Calculated properties

Crystal; Symmetry; Functional; MFP above which phonons contribute half of κL at 300 K from the Boltzmann transport equation with r²SCAN+U [nm]; 4-phonon to total scattering rate ratio τ_4ph⁻¹/τ_tot⁻¹ for heat-carrying modes (phonon BTE, r2SCAN+U, 300 K) [%]
monoclinic iron(II) pyrophosphate (Fe2P2O7); P21/c, monoclinic; r2SCAN+U; 23.2; 14.9